Computed values

We ran DD-PBE0 on Sb substituting for S (6-fold site) in Mg6ZrS8 (I4/mmm) (1 in 16) and found that its calculated largest gap near EF is 1.256 eV, its calculated occupied-unoccupied gap is 0.000 eV and its largest on-site spin moment is 0.433 Bohr magnetons.

When the point defect F(S) (next to 2 Hf) in Sr2HfS4 (#55) (1 in 16) is calculated with HSE06, the calculated largest gap near EF is 2.385 eV and the calculated occupied-unoccupied gap is 0.000 eV.

We ran HSE06 on the neutral point defect V(O) (site 2 of 4) in Ti3GeO8 (#115) (48-atom cell) and found that its calculated largest gap near EF is 2.999 eV, its calculated occupied-unoccupied gap is 0.416 eV and its largest on-site spin moment is 0.001 Bohr magnetons.

We ran SCAN0 on the point defect Fe(Sb) (site 2 of 3) in SbTe (#164) (1 in 24) (remark: doubtful) and found that its calculated largest gap near EF is 0.417 eV, its calculated occupied-unoccupied gap is 0.417 eV and its net spin magnetic moment per cell is 5 Bohr magnetons.